Calculated properties

Compound	Space group	Case	Theory	Result
Cs2S2O7	C2	-	HSE06 hybrid DFT	calculated energy band gap 6.87 eV
Mg₆Pd	#139	wavelength: 532, thickness: 10	GGA-PBE	chroma C* 2; solar absorptance of a flat surface 11 %; T_vis (10 nm film) 33 %; width of the hyperbolic energy window 0.00 eV
LiNbO₂F₂	#119	gap: G0W0	the Bethe-Salpeter equation (on r2SCAN's bands)	BSE binding energy of the lowest singlet exciton 0.739 eV; energy of the first bright exciton relative to the lowest singlet exciton 0.000 meV; total oscillator strength of the lowest bright exciton 5.09 per nm³; first bright exciton's oscillator strength in its most strongly absorbed polarisation 7.6 per nm³; ΔEST 87.2 meV
ReTeS	#216	-	r2SCAN+rVV10	lowest Γ-point optical vibrational wavenumber 92 1/cm; highest zone-centre phonon wavenumber with the longitudinal-optical (LO) correction 451 1/cm